DFT results

r²SCAN run on Sn in Ge(001) at −2% strain under Cl at Δμ = −0.02 eV finished: γ = 0.253 J/m^2, margin to a phase boundary = 0.76 eV, segregation energy E_seg = -0.322 eV
VASP (PBE) run on Ge in Si(001) at −1.5% strain under Cl at Δμ = −0.08 eV finished: γ = 0.415 J/m^2, chemical potential at which the surface clears = -0.842 eV, average surface stress f = 0.162 N/m, margin to a phase boundary = 0.76 eV, segregation energy E_seg = -0.0480 eV
Our DFT code (LDA) run on Ge in Si(001) at −3% strain under I at Δμ = −0.5 eV finished: γ = 0.731 J/m^2, average surface stress f = -0.0666 N/m, margin to a phase boundary = 0.58 eV, segregation energy E_seg = -0.0303 eV
r2SCAN, for its lowest face run on C3Hg3Nb2Ta4 (space group P-3m1, no. 164) finished: surface energy γ = 0.34 J/m^2, work function Φ = 4.57 eV
r2SCAN, for its lowest face run on zirconium silicon selenide (space group P4/nmm, no. 129) finished: surface energy γ = 0.15 J/m^2, work function Φ = 4.85 eV
r2SCAN, for its lowest face run on B5GaV3 (space group P-3m1, no. 164) finished: surface energy γ = 1.26 J/m^2, work function Φ = 4.21 eV
r2SCAN+rVV10, for its lowest face run on ordered YOI0.5Cl0.5 (space group P4mm, no. 99) finished: surface energy γ = 0.16 J/m^2
r2SCAN, for its lowest face run on N2NbSr (space group R-3m, no. 166) finished: surface energy γ = 0.62 J/m^2, work function Φ = 1.66 eV
r2SCAN, for its lowest face run on MoO5P (space group P4/n, no. 85) finished: surface energy γ = 0.17 J/m^2, ionization potential of the surface = 6.33 eV